DFT results

formula; symmetry; functional; remark; result
Ge3 Sb1 Te5 Tl1; R3m, No. 160; G0W0 with the Wannier-Mott model (from r²SCAN); estimated for the indirect exciton, with the direct one at 0.79 eV, and with the binding by the Wannier-Mott model; calculated optical energy gap from BSE on top of G0W0 0.67 eV
rankinite (Ca3Si2O7); -; G0W0 with the Bethe-Salpeter equation (from r²SCAN); -; "calculated optical energy gap from BSE on top of G0W0 6.66 eV; lowest direct exciton energy (G0W0+BSE) 6.66 eV; calculated exciton binding energy included in the optical gap 0.76 eV"